{"formula": "Ta2Ni3 intermetallic", "sg": "I4/mmm", "xc": "DFT-r2SCAN", "formation energy [eV/atom]": -0.20}
{"formula": "Y12Ni6Tl intermetallic", "sg": "Im-3", "xc": "DFT-r2SCAN", "formation energy [eV/atom]": -0.33}
{"formula": "Pd2AgGa intermetallic", "sg": "P4/mmm", "xc": "DFT-r2SCAN", "formation energy [eV/atom]": -0.45}
{"formula": "Y3HgSe2", "sg": "Immm", "xc": "r2SCAN+rVV10", "formation energy [eV/atom]": -1.58}